Simulation summary

formula & space group & lab value & theory & remark & result \\
\hline
KSn(SO4)F & P-1 & - & HSE06 hybrid DFT & - & calculated E$_{g}$ (direct) 5.00 eV; calculated energy gap including spin-orbit interaction 4.77 eV \\
La5C2I9 & P-1 & - & HSE06 hybrid DFT & - & calculated E$_{g}$ (direct) 2.06 eV \\
V4O7 & P-1 & band gap = 0.15 eV & r2SCAN+U & - & calculated E$_{g}$ (direct) 0.40 eV \\
Li2Ge2O5 & Ccc2 & - & HSE06 hybrid DFT & - & calculated E$_{g}$ (direct) 5.50 eV; mass per unit volume 3.49 g/cm³; formation energy ΔE$_{cp}$ relative to the most competing phases -1 meV/atom \\
three-layer Aurivillius La$_{2}$Bi$_{2}$Ti$_{3}$O$_{12}$ & - & - & HSE06 hybrid DFT & - & calculated E$_{g}$ (direct) 3.85 eV; calculated energy gap including spin-orbit interaction 3.59 eV \\
Zn$_{2}$Sn$_{2}$AsP$_{3}$ & #5 & - & HSE06 hybrid DFT & - & calculated E$_{g}$ (direct) 1.46 eV; calculated energy gap including spin-orbit interaction 1.41 eV \\
GdMn2O5 & Pbam & - & HSE06 hybrid DFT & - & calculated E$_{g}$ (direct) 3.09 eV \\
ScInS$_{3}$ & #2 & - & HSE06 hybrid DFT & - & calculated E$_{g}$ (direct) 2.61 eV \\
LaGaTe$_{2}$ & #11 & - & HSE06 hybrid DFT & - & calculated E$_{g}$ (direct) 1.60 eV; calculated energy gap including spin-orbit interaction 1.47 eV \\
SmCuS$_{2}$ & #156 & - & HSE06 hybrid DFT & 4f levels left out & calculated E$_{g}$ (direct) 2.90 eV; calculated energy gap including spin-orbit interaction 2.32 eV \\
Y$_{2}$ZrO$_{5}$ & #14 & - & HSE06 hybrid DFT & - & calculated E$_{g}$ (direct) 5.53 eV \\
Sr5Au2O8 & I4/mmm & - & HSE06 hybrid DFT & - & calculated E$_{g}$ (direct) 2.98 eV; calculated energy gap including spin-orbit interaction 2.96 eV \\
NaTbSi$_{2}$O$_{6}$ & #2 & - & HSE06 hybrid DFT & 4f levels left out & calculated E$_{g}$ (direct) 6.07 eV \\
Bi$_{7}$GaV$_{24}$O$_{72}$ & #5 & - & HSE06 hybrid DFT & - & calculated E$_{g}$ (direct) 3.65 eV; calculated energy gap including spin-orbit interaction 3.51 eV \\
Cs$_{2}$NbF$_{6}$ & #164 & - & HSE06 hybrid DFT & - & calculated E$_{g}$ (direct) 2.42 eV; calculated energy gap including spin-orbit interaction 2.36 eV \\
Tm$_{2}$PbS$_{4}$ & Pnma & - & HSE06 hybrid DFT & 4f levels left out & calculated E$_{g}$ (direct) 3.21 eV; calculated energy gap including spin-orbit interaction 2.71 eV \\